Compound & Symmetry & Case & Functional & Remark & Result \\
\hline
Ir (iridium) & Fm-3m, no. 225 & free-standing 1.78 nm thick (111) film, thickness: 8 atomic layers, top-side adsorbate: ordered F at 7.8 atoms/nm², temperature: 300 K, transport direction: [1-21] & r²SCAN & not checked against measurements & ballistic conductance divided by width (G_b/W) 33.9 G₀/nm; area-normalized ballistic conductance 1.47 ×10¹⁵ S/m²; ratio of ballistic conductance per cross-sectional area to that of the bulk 0.742; conductivity ratio σ/σ_bulk assuming equal, constant relaxation times 0.578; G_bal/G_bal,clean along the same crystal direction 0.877 \\
Ru (ruthenium metal) & P6_3/mmc, no. 194 & free-standing 1.71 nm thick (0001) film, thickness: 8 atomic layers, top-side adsorbate: ordered F at 7.9 atoms/nm², temperature: 300 K, transport direction: [11-20] & PBEsol on rescaled r2SCAN geometries & not checked against measurements & ballistic Landauer conductance per unit width at μ − E_F = -0.2 eV 28.3 G₀/nm; ballistic Landauer conductance per unit width at μ − E_F = -0.1 eV 28.5 G₀/nm; ballistic Landauer conductance per unit width at μ − E_F = +0.1 eV 28.9 G₀/nm; ballistic Landauer conductance per unit width at μ − E_F = +0.2 eV 30.8 G₀/nm \\
MoP (molybdenum monophosphide) & P-6m2, no. 187 & free-standing 0.8 nm thick (0001) film, 5 atomic planes, Mo termination on each side, ordered O adsorption on the top surface at 5.5 atoms nm⁻², [1-100] transport at 300 K & PBEsol + non-self-consistent spin-orbit coupling on rescaled r2SCAN geometries & not checked against measurements & ballistic Landauer conductance per unit width at μ − E_F = -0.2 eV 7.81 G₀/nm; ballistic Landauer conductance per unit width at μ − E_F = -0.1 eV 7.68 G₀/nm; ballistic Landauer conductance per unit width at μ − E_F = +0.1 eV 5.50 G₀/nm; ballistic Landauer conductance per unit width at μ − E_F = +0.2 eV 5.40 G₀/nm \\
Mo & Im-3m & free-standing 0.67 nm thick (110) film, 3 atomic layers, with 7.1 F atoms/nm² adsorbed in an ordered layer on the top face, 300 K, current along [1-1-1] & PBEsol on rescaled r2SCAN geometries & not checked against measurements & ballistic conductance divided by width (G_b/W) 8.65 G₀/nm; area-normalized ballistic conductance 1.01 ×10¹⁵ S/m²; ratio of ballistic conductance per cross-sectional area to that of the bulk 0.782; conductivity ratio σ/σ_bulk assuming equal, constant relaxation times 0.513; G_bal/G_bal,clean along the same crystal direction 0.614 \\